At the r²SCAN+rVV10//rev-vdW-DF2 level, Al(C2H5)3(ads) → Al(C2H5)2(ads) + C2H5(ads) on the Al-terminated (110) surface of Al3Ta at a CH3 precoverage of 7.2 nm⁻² (periodic surface cell of 1.4 square nanometres) (remark: the same calculation in rev-vdW-DF2 missed its lab check on clean surfaces' barriers; it may split as it lands; the layer has a lower arrangement that the search missed; only an estimate, as no saddle converged) shows an Ea from the adsorbed reactant of 1.65 eV. At the rev-vdW-DF2 level, the H-transfer step from adsorbed CCHCH2CHC to the Pt(111) surface, CCHCH2CHC* → CCHCHCHC* + H* (remark: this method missed its lab check) shows an Ea from the adsorbed reactant of 1.16 eV. At the rev-vdW-DF2 level, bond scission in SiI2OCH3* yielding SiIOCH3* + I* on Si-terminated HfSi(210) (axes chosen so that b < c < a) (remark: this method missed its lab check) shows an Ea from the adsorbed reactant of 0.09 eV. At the rev-vdW-DF2 level, the reaction NiCp(NO)* → Ni(Cp)* + NO* on Ni/Si-terminated NiSi(111) precovered with 7.8 Ni per nm² (1.16 nm² cell) (remark: this method missed its lab check on clean surfaces' barriers) shows an Ea from the adsorbed reactant of 0.44 eV and a transition-state energy referenced to the vapor-phase reactant of -2.82 eV. According to RPBE//rev-vdW-DF2, MoO2Br2(ads) → MoO2Br(ads) + Br(ads) on Mo3Si(110) (Si termination, I precoverage 5.9 nm⁻²) (periodic surface cell of 1.35 square nanometres) (remark: the layer rearranges into a higher form than its reference, and a lower one may exist; the barrier may be far too high, as the path may not begin at the reactant's lowest pose; only an estimate, as no saddle converged; the reactant is unbound in this method, so this means little) has an Ea from the adsorbed reactant of 0.38 eV. At the optB88-vdW//rev-vdW-DF2 level, HCOOH* dissociation into HCO* and OH* on Rh(211) with 9.4 preadsorbed CO per nm² (periodic surface cell of 1.07 square nanometres) (remark: the same calculation in rev-vdW-DF2 missed its lab check on clean surfaces' barriers) shows an Ea from the adsorbed reactant of 1.96 eV, a reverse activation barrier from the separately adsorbed products of 1.39 eV, a transition-state energy referenced to the vapor-phase reactant of 1.18 eV and a transition-state energy relative to that on the clean surface, both referenced to the gas phase of 1.57 eV. At the r²SCAN+rVV10//rev-vdW-DF2 level, the reaction Hf(NH3)I* → Hf(NH2)(HI)* on Hf/N-terminated HfN(100) (remark: the same calculation in rev-vdW-DF2 missed its lab check; probably too high; only an estimate, as no saddle converged; a reactant or product has no intact minimum) shows an Ea from the adsorbed reactant of 1.03 eV. At the r²SCAN+rVV10//rev-vdW-DF2 level, the reaction Ir(C2H4)2(acac)* → Ir(C2H4)2* + acac* on Ir(111) precovered with 5.0 C2H5 per nm² (1.61 nm² cell, acac: acetylacetonate) (remark: the same calculation in rev-vdW-DF2 missed its lab check on clean surfaces' barriers; the barrier may be too high, as the path starts above the reactants' lowest state; DFT didn't follow the whole path) shows an Ea from the adsorbed reactant of 2.55 eV and a transition-state energy referenced to the vapor-phase reactant of 1.65 eV.